CmN [Fm-3m, No. 225]
functional: r2SCAN meta-GGA
lead of parallel spins over the best other order: 15 meV per magnetic atom

Sr7Ru12O36(O2)2 [P-1, No. 2]
functional: r2SCAN meta-GGA
lead of parallel spins over the best other order: -205 meV per magnetic atom